DFT results

[r2SCAN+rVV10] Ge3N4Na in Pbca: G = 81 GPa, modulus of elasticity in tension = 204 GPa
[r2SCAN+U] orthorhombic molybdenum trioxide: G = 39 GPa, modulus of elasticity in tension = 90 GPa
[r2SCAN+rVV10] Cu3Ge5P6 in I-43m: G = 51 GPa, modulus of elasticity in tension = 127 GPa
[DFT (r2SCAN)] AgCsIn3RbTe6 in C2/c: G = 8 GPa, modulus of elasticity in tension = 21 GPa
[r2SCAN+rVV10] KLiMgS4Si in I-4: G = 21 GPa, modulus of elasticity in tension = 54 GPa
[DFT (r2SCAN)] KN6Zr5 in P-6m2: G = 109 GPa, modulus of elasticity in tension = 273 GPa
[r2SCAN+rVV10] TaTe6TlW2 in P-62m: G = 22 GPa, modulus of elasticity in tension = 55 GPa
[DFT (r2SCAN)] LiMgN4TbW in Pc: G = 27 GPa, modulus of elasticity in tension = 73 GPa
[r2SCAN+rVV10] K2AgInP2 in Ibam: G = 18 GPa, modulus of elasticity in tension = 45 GPa
[DFT (r2SCAN)] C2NbZr in P4/mmm: G = 197 GPa, modulus of elasticity in tension = 475 GPa [expt.: Zr0.5Nb0.5C (alloy, Fm-3m): Young's modulus = 451 GPa (before irradiation)]
[DFT (r2SCAN)] InMoNb5Sn in Pmm2: G = 40 GPa, modulus of elasticity in tension = 110 GPa
[DFT (r2SCAN)] GeHgRb2Te6Zn2 in C2/c: G = 9 GPa, modulus of elasticity in tension = 23 GPa
[r2SCAN+rVV10] Bi4SnSr4 in P-43n: G = 16 GPa, modulus of elasticity in tension = 42 GPa
[DFT (r2SCAN)] δ-strontium metasilicate: G = 36 GPa, modulus of elasticity in tension = 93 GPa
[r2SCAN+rVV10] calcium titanium silicate in C2/c: G = 73 GPa, modulus of elasticity in tension = 187 GPa
[r2SCAN+rVV10] Ba2Cu4Pr3 in Immm: G = 12 GPa, modulus of elasticity in tension = 30 GPa
[DFT (r2SCAN)] Pt3Sb4Zr3 in I-43d: G = 53 GPa, modulus of elasticity in tension = 141 GPa
[r2SCAN+U+rVV10] Mg3NiO4 in Pm-3m: G = 131 GPa, modulus of elasticity in tension = 316 GPa
[DFT (r2SCAN)] Cs5P3Sn in P2_1/c: G = 7 GPa, modulus of elasticity in tension = 19 GPa
[DFT (r2SCAN)] GeLi in Cmcm: G = 20 GPa, modulus of elasticity in tension = 50 GPa
[DFT (r2SCAN)] osmium disilicide in Cmce: G = 135 GPa, modulus of elasticity in tension = 336 GPa
[r2SCAN+rVV10] Ga2GeN4Zn in I-42m: G = 107 GPa, modulus of elasticity in tension = 273 GPa
[DFT (r2SCAN)] F2InO4VZn in Pna2_1: G = 42 GPa, modulus of elasticity in tension = 107 GPa
[DFT (r2SCAN)] BeSi3B21P3 in Pm: G = 167 GPa, modulus of elasticity in tension = 384 GPa